First-principles data

| Compound | Method | Remark | Result |
|---|---|---|---|
| KLaTe2(0001) covered by HfIr3(111) | r2SCAN+rVV10 | this method failed a lab check: work of separation | W_sep 0.404 J m⁻² |
| Fm-3m Li2Te(111) on F-43m InP(110) | r2SCAN+rVV10 | - | W_sep 0.456 J m⁻²; shortest nearest-neighbor distance across the interface 2.41 Å; interface dipole (ID) -1.08 eV |
| Cu(001) on BaO-ended BaSnO3(001) (cubic perovskite structure) | r2SCAN+rVV10 | this method failed a lab check: a work of adhesion's change between two substrates | W_sep 0.700 J m⁻²; adhesion work (no more than twice the surface energy of the metal) 0.703 J m⁻²; angle of contact 131 deg |
| monoclinic Al2O3(100) covered by In(101) | r2SCAN+rVV10 | this method failed a lab check: work of separation | W_sep 0.357 J m⁻² |
| MnPd(001) covered by TiSi2(010) (Cmcm) | r2SCAN+rVV10 | - | W_sep 3.19 J m⁻²; shortest nearest-neighbor distance across the interface 2.43 Å; V_CPD 0.861 eV |
| tetragonal BaTiO3(100) covered by MgF2(100) | r2SCAN+rVV10 | - | W_sep 0.639 J m⁻²; shortest nearest-neighbor distance across the interface 1.96 Å; interface dipole (ID) 0.639 eV |
| R-3m SmSI(0001) on P-4m2 InGaAs2(100) [zincblende (110)] | r2SCAN+rVV10 | - | W_sep 0.209 J m⁻²; shortest nearest-neighbor distance across the interface 3.59 Å; interface dipole (ID) -0.342 eV |
| Fm-3m Ac(111) on P-3m1 BaMg2P2(0001) | r2SCAN+rVV10 | this method failed a lab check: work of separation | W_sep 1.13 J m⁻² |
| Pnma Ca2Si(100) on Pm-3m BaSnO3(100) | r2SCAN+rVV10 | - | W_sep 2.91 J m⁻²; shortest nearest-neighbor distance across the interface 2.35 Å; interface dipole (ID) -0.995 eV |
| CsAgO(110) covered by ZnSe(110) | r2SCAN+rVV10 | - | W_sep 0.279 J m⁻²; shortest nearest-neighbor distance across the interface 2.72 Å; interface dipole (ID) 1.39 eV |
| P4/mbm RbAlF4(100) on 4H SiC(10-10), fit 2 | r2SCAN+rVV10 | - | W_sep 1.16 J m⁻²; shortest nearest-neighbor distance across the interface 1.67 Å; interface dipole (ID) -2.48 eV |
| BAs(110) covered by cubic CdS(110) | r2SCAN+rVV10 | - | W_sep 0.849 J m⁻²; shortest nearest-neighbor distance across the interface 1.92 Å; interface dipole (ID) -0.502 eV |
| C2/m Pt3Si(110) on Fm-3m Cu(110), fit 3 | r2SCAN+rVV10 | - | W_sep 3.26 J m⁻²; shortest nearest-neighbor distance across the interface 2.30 Å; V_CPD 0.985 eV |
| Fm-3m CoSi2(110) on F-43m SiGe(110), fit 2 | r2SCAN+rVV10 | this method failed a lab check: work of separation | W_sep 2.52 J m⁻² |
| MgGeAs2(001) covered by Sr3SnO(100), fit 2 | r2SCAN+rVV10 | this method failed a lab check: work of separation | W_sep 1.74 J m⁻² |
| GaAs(110) covered by BaMg2Sb2(0001), fit 4 | r2SCAN+rVV10 | - | W_sep 0.673 J m⁻²; shortest nearest-neighbor distance across the interface 2.54 Å; interface dipole (ID) -0.975 eV |
| TiAl3(101) covered by In(110) | r2SCAN+rVV10 | - | W_sep 2.24 J m⁻²; shortest nearest-neighbor distance across the interface 2.77 Å; V_CPD -0.351 eV |
| Ir(001)/Al2O3(100) (β-gallia type) interface | r2SCAN+rVV10 | this method failed a lab check: a work of adhesion's change between two substrates | W_sep 0.820 J m⁻²; adhesion work (no more than twice the surface energy of the metal) 0.823 J m⁻²; angle of contact 140 deg |
| ZnTe(110) covered by Ag2O3(010) | r2SCAN+rVV10 | - | W_sep 2.24 J m⁻²; shortest nearest-neighbor distance across the interface 1.87 Å; interface dipole (ID) 1.06 eV |
| Cu2O(110) covered by hexagonal BN(0001) | r2SCAN+rVV10 | - | W_sep 0.654 J m⁻²; shortest nearest-neighbor distance across the interface 2.05 Å; interface dipole (ID) -1.23 eV |
| P4/nbm BaAl2Te4(100) on C2/c Y2SiO5(20-1) | r2SCAN+rVV10 | - | W_sep 0.558 J m⁻²; shortest nearest-neighbor distance across the interface 2.55 Å; interface dipole (ID) 0.651 eV |
| Cu2CdSiTe4(110) covered by Cr2AlC(0001) | r2SCAN+rVV10 | this method failed a lab check: work of separation | W_sep 2.65 J m⁻² |
| P63/mmc Tb(0001) on P63mc GaN(0001)A | r2SCAN+rVV10 | this method failed a lab check: work of separation | W_sep 3.76 J m⁻² |
| R32 Ni3Se2(10-11) on Fm-3m CoO(100) | r2SCAN+rVV10 | this method failed a lab check: work of separation | W_sep 0.867 J m⁻² |